crystal	space group	theory	result
tetragonal Y2Ni3PtGa4	P-4m2, No. 115	r2SCAN	heat of formation -0.7 eV atom⁻¹
hexagonal LiEu4(CN2)3I3	P63/mmc, No. 194	r2SCAN	me* 1.80 m₀